Task: estimate the r2SCAN ΔSCF on r2SCAN+rVV10 geometries result for a C atom (bonded to 2 H, N and C; C-N 1.49 Å, C-C 1.52 Å; one of 2 alike) of intact adsorbed Zr(NEtMe)4 on adsorbate-free Si(100) with buckled Si-Si dimers in a p(2×2) arrangement (adsorbate coverage of 0.42 per nm²) (remark: its lab check passed, but had no case like this; partly dissociated, with a bond stretched by over 18%).
Answer: core-level C 1s binding energy (from the vacuum level of the adsorbate-free surface, calibrated to one measured line) 290.89 eV

Task: estimate the r2SCAN ΔSCF on r2SCAN+rVV10 geometries result for a Si atom (bonded to O and 3 C) of intact adsorbed SiMe3(OH) on Ru(0001)-p(2×2)-O (θ = 1/4, hcp sites) (adsorbate coverage of 0.99 per nm²) (remark: not checked against measurements; the hole is probably overscreened in this small cell).
Answer: core-level Si 2p3/2 binding-energy shift (relative to Si bonded to O and 3 C in gaseous SiMe3(OH), after adding the adsorbate-free surface's work function) -0.15 eV and final-state (screening) part of the Si 2p3/2 shift (relative to Si bonded to O and 3 C in gaseous SiMe3(OH), after adding the adsorbate-free surface's work function) -1.57 eV

Q: What does r2SCAN+rVV10 with HSE06 band edges give for I_Se in triclinic ordered GeSe0.25S0.75 (space group P-1, triclinic) (atomically ordered alloy) (remark: this method missed its lab check)?
A: The highest stable charge is 1 e and the lowest stable charge is -1 e.

Q: What does r2SCAN+rVV10 give for the reaction O-H* + O-AlCl2* → (O)2AlCl* + HCl (later ligand exchange; following O-H* + AlCl3 → O-AlCl2* + HCl; the grafted Al is bonded to one O and one OH of the surface) on hydroxylated hexagonal La2O3(0001) with a surface OH concentration of 10.0 × 10¹⁴ cm⁻² (periodic surface cell, 1.20 nm²) (remark: the initial surface has a lower form)?
A: The zero-point correction to the reaction energy (to the separated products) is -0.14 eV.

Q: What does optB88-vdW//rev-vdW-DF2 give for AlI adsorbed on Al/Cu-terminated η2-CuAl(001) (axes b < c < a) (remark: the same calculation in rev-vdW-DF2 missed its lab check on binding energies)?
A: The harmonic free energy of adsorption at 10 Pa (200 °C) is -0.89 eV, the harmonic free energy of adsorption at 10 Pa (300 °C) is -0.65 eV and the harmonic free energy of adsorption at 10 Pa (400 °C) is -0.41 eV.

Task: estimate the LC-ωPBE-D3(BJ)/SMD//B3LYP-D4 result for the oxidative attack of Br2 on the Zn–S bond of the Zn(OH)(H2O)2–SH cluster model of ZnS in water (stepwise oxidation mechanism, 3 additional explicit waters, etchant concentration 1 mol/L) (remark: this method missed its lab check; the metal has fewer neighbors than in many solids, so may react far more easily than its film; the metal may hold too few waters; ωB97M-V's barriers on metals are below measured ones).
Answer: Gibbs energy barrier at 25 °C (largest rise from the reactants or any minimum reached first) 53.1 kJ/mol and log10 of the Eyring rate per bond in s⁻¹ (25 °C, 1 mol/L of etchant) 3.5

Task: estimate the HSE06-D3(BJ)//r2SCAN+rVV10 result for the etch reaction ZrF4(s) + 2 H2O(g) → ZrF2(OH)2(g) + 2 HF(g) of crystalline ZrF4 (space group C2/c) (remark: only r2SCAN+rVV10 has a lab check's verdict).
Answer: overall reaction energy per atom removed 3.30 eV

Q: What does PBE0-D3(BJ)/SMD//B3LYP-D4 with no outer waters give for the aqueous conversion of [Pb(SO4)2(H2O)3]²⁻ (roughly square pyramidal, singlet, ligand bound by 2 sulfuryl O) to [Pb(SO4)2(H2O)2]²⁻ (seesaw, singlet, ligand bound by 2 sulfuryl O) (balanced by liquid water; ligand, in any protonation state: sulfate) (remark: not checked against measurements)?
A: The standard Gibbs energy change at 25 °C is -14.7 kJ/mol.